Computed values

According to DFT-r2SCAN, Pt at the Hg position (Pt_Hg) in stannite Cu₂HgGeS₄ (I4̄2m) (1 of 4 replaced) has an energy of substitution of 0.8 eV.
At the DFT-HSE06 level, Cd at the Pd position (Cd_Pd) (site 2 of 3) in SrPd₁₂ (Immm) (1 of 24 replaced) shows an energy of substitution of -1.6 eV.
At the DFT-PBEsol level, Ta substituting for Ti in TiMo2Al8 (Cm) (1 in 5) shows an energy of substitution of 0.3 eV.
At the DFT-PBEsol level, Rh at the Co position (Rh_Co) in TaRuCoPt (Pmmm) (1 of 8 replaced) shows an energy of substitution of -0.5 eV.
At the PET-OMat-S (machine-learned potential) level, Ga at the B position (Ga_B) in Sc₂CrIr₅B₂ (P4/mbm) (1 of 8 replaced) shows an energy of substitution of 1.5 eV.
According to rVV10, Ni at the W position (Ni_W) in 2H-WSe₂ (1 of 18 replaced) (remark: doubtful) has an energy of substitution of 3.2 eV.
At the DFT-r2SCAN level, Au at the Ir position (Au_Ir) (14-fold site) in Sc₂Ir₅P₂ (P4/mmm) (1 of 20 replaced) shows an energy of substitution of 0.0 eV.
At the DFT-PBEsol level, Mg at the Ag position (Mg_Ag) (4-fold site) in Ag₆GeSO₈ (I4₁/amd) (1 of 12 replaced) shows an energy of substitution of -4.0 eV.
According to DFT (LDA), Ge at the S position (Ge_S) in 2H-WS₂ (1 of 16 replaced) (remark: doubtful: it includes the strain energy of another functional's geometry) has an energy of substitution of 3.9 eV.
At the r2SCAN+SOC level, W substituting for Nb (3-fold site) in Nb2CuCS2 (P3m1) (1 in 8) shows an energy of substitution of 2.0 eV.
According to r2SCAN+rVV10, Fe at the Mo position (Fe_Mo) (site 1 of 2) in Mo₂SnS₆ (P3m1) (1 of 8 replaced) has an energy of substitution of 3.1 eV.
According to DFT (LDA), Pb at the Ti position (Pb_Ti) in corundum-type Ti₂O₃ (R3̄c) (1 of 16 replaced) (remark: doubtful: it includes the strain energy of another functional's geometry) has an energy of substitution of 6.0 eV.
According to DFT-r2SCAN, Ge at the As position (Ge_As) in CaCuAs (P6₃/mmc) (1 of 8 replaced) (remark: doubtful) has an energy of substitution of 1.2 eV.
At the DFT-HSE06 level, Ge at the Si position (Ge_Si) (next to 5 Ni and 4 Pt) in PtNi₃Si₂ (P4mm) (1 of 8 replaced) shows an energy of substitution of 0.8 eV.
According to DFT-PBEsol, Pb at the Tl position (Pb_Tl) (next to 2 At and 4 Br) in Tl₄Br₃At (Cmmm) (1 of 16 replaced) has an energy of substitution of 1.1 eV.
At the vdW-DF2 level, Sn at the In position (Sn_In) (site 3 of 6) in In₆AlAs₄Sb₃ (Cm) (1 of 18 replaced) (remark: doubtful: it includes the strain energy of another functional's geometry) shows an energy of substitution of 0.4 eV.